Computed values

When inverse perovskite Ca3SnO (biaxially strained by +0.75% in the (111) plane) is calculated with vdW-DF2 (remark: without LO-TO splitting), the maximum zone-center phonon frequency (no LO-TO splitting) is 276 cm-1. We ran PET-OMat-S (machine-learned potential) on LaPdTe (P-6m2, no. 187) (remark: without LO-TO splitting) and found that its maximum zone-center phonon frequency (no LO-TO splitting) is 181 cm-1. We ran HISS on monoclinic silver carbonate (strained +1.5% in shear between [001] and [010]) (remark: without LO-TO splitting) and found that its maximum zone-center phonon frequency (no LO-TO splitting) is 1617 cm-1. When CaYIrRh3 (R3m, no. 160) (strained +2.4% in shear between [0001] and [1-100]) is calculated with CHGNet 0.3.0 (machine-learned potential) (remark: without LO-TO splitting), the maximum zone-center phonon frequency (no LO-TO splitting) is 196 cm-1. When TaMo5 (Cmmm, no. 65) (at p = 10 GPa) is calculated with PET-OMat-S (machine-learned potential) (remark: without LO-TO splitting), the maximum zone-center phonon frequency (no LO-TO splitting) is 272 cm-1. We ran PET-MAD-S 1.6+D3(BJ) (machine-learned potential) on HfSnO4 (Cmmm, no. 65) (at p = 7.5 GPa) (remark: without LO-TO splitting) and found that its maximum zone-center phonon frequency (no LO-TO splitting) is 826 cm-1. When AgIn2Au (I4mm, no. 107) is calculated with PBEsol (remark: without LO-TO splitting), the maximum zone-center phonon frequency (no LO-TO splitting) is 166 cm-1. We ran PET-OMAD-S (machine-learned potential) on TiNbW2N4 (Amm2, no. 38) (remark: without LO-TO splitting) and found that its maximum zone-center phonon frequency (no LO-TO splitting) is 623 cm-1. We ran PET-OMat-S (machine-learned potential) on WRu3Al2 (P4/mmm, no. 123) (remark: without LO-TO splitting) and found that its maximum zone-center phonon frequency (no LO-TO splitting) is 358 cm-1. When In2C (P63/mmc, no. 194) is calculated with r2SCAN (remark: without LO-TO splitting), the maximum zone-center phonon frequency (no LO-TO splitting) is 465 cm-1. When aluminum niobate (F-43m, no. 216) is calculated with BLYP (remark: without LO-TO splitting), the maximum zone-center phonon frequency (no LO-TO splitting) is 990 cm-1. We ran PBEsol on CaCo2Si2 (I4/mmm, no. 139) (+3% uniaxial deformation along [110]) (remark: without LO-TO splitting) and found that its maximum zone-center phonon frequency (no LO-TO splitting) is 392 cm-1. We ran PBEsol on Mg2SeTe (R-3m, no. 166) (remark: without LO-TO splitting) and found that its maximum zone-center phonon frequency (no LO-TO splitting) is 310 cm-1. When ReMoS3Te (P3m1, no. 156) (at p = 3 GPa) is calculated with HSE06+D3(BJ) (remark: without LO-TO splitting), the maximum zone-center phonon frequency (no LO-TO splitting) is 495 cm-1. We ran PBEsol on TiPd5Zn (P4/mmm, no. 123) (remark: without LO-TO splitting) and found that its maximum zone-center phonon frequency (no LO-TO splitting) is 251 cm-1. When YZrTaO6 (P42nm, no. 102) (fixed ScZrTaO6 cell) is calculated with r2SCAN (remark: without LO-TO splitting), the maximum zone-center phonon frequency (no LO-TO splitting) is 893 cm-1. When CaCuSi3 (I4mm, no. 107) is calculated with SevenNet-0 (machine-learned potential) (remark: without LO-TO splitting), the maximum zone-center phonon frequency (no LO-TO splitting) is 374 cm-1. When Co2AlSi (Fm-3m, no. 225) (biaxially strained by +1.6% in the (110) plane) is calculated with MACE-MPA-0 (machine-learned potential) (remark: without LO-TO splitting), the maximum zone-center phonon frequency (no LO-TO splitting) is 356 cm-1. We ran r2SCAN on Mg3CdTe4 (P-43m, no. 215) (remark: without LO-TO splitting) and found that its maximum zone-center phonon frequency (no LO-TO splitting) is 269 cm-1. When La2AsTe (R-3m, no. 166) (biaxially strained by -0.5% in the (11-20) plane) is calculated with HSE06 (remark: without LO-TO splitting), the maximum zone-center phonon frequency (no LO-TO splitting) is 178 cm-1. When In3GaNAs3 (R3m) is calculated with MACE-MPA-0 (machine-learned potential) (remark: without LO-TO splitting), the maximum zone-center phonon frequency (no LO-TO splitting) is 516 cm-1. When Li2LaAlO4 (I-42m, no. 121) is calculated with GAM (remark: without LO-TO splitting), the maximum zone-center phonon frequency (no LO-TO splitting) is 655 cm-1. We ran PET-OMat-S (machine-learned potential) on HfTiMoNi (P4mm, no. 99) (remark: without LO-TO splitting) and found that its maximum zone-center phonon frequency (no LO-TO splitting) is 264 cm-1. When zirconium diselenide (R-3m, no. 166) (fixed ZrS2 cell) is calculated with r2SCAN+D3(BJ) (remark: without LO-TO splitting), the maximum zone-center phonon frequency (no LO-TO splitting) is 286 cm-1.